Simulation summary

* Ru4NiPdAl4 intermetallic (Amm2, orthorhombic), -0.5% strain applied along the [001] axis: r2SCAN average DOS within approximately ±0.2 eV of the Fermi level 1.002 states/eV per atom, strain energy Es 0.132 meV per atom, tension-positive uniaxial stress -0.706 GPa
* LaNi4Ga intermetallic (Cmmm, orthorhombic): PBEsol average DOS within approximately ±0.2 eV of the Fermi level 0.464 states/eV per atom, polycrystalline shear modulus in the Voigt-Reuss-Hill approximation 61.75 GPa, VRH Young's modulus 162.1 GPa, intraband plasma frequency ωp (isotropic average) 3.198 eV, ρ0λ averaged over transport directions 21.02 10⁻¹⁶ Ω m², νH 0.312
* NiAs-type SnPt: HISS average DOS within approximately ±0.2 eV of the Fermi level 0.280 states/eV per atom, mean Fermi speed 13.00 10⁵ m/s
* K5NCl2 (R-3m, rhombohedral): PBEsol average DOS within approximately ±0.2 eV of the Fermi level 0.478 states/eV per atom, polycrystalline shear modulus in the Voigt-Reuss-Hill approximation 7.33 GPa, VRH Young's modulus 18.91 GPa, elastic stiffness c11 26.12 GPa, elastic stiffness c12 12.89 GPa, elastic stiffness c13 10.86 GPa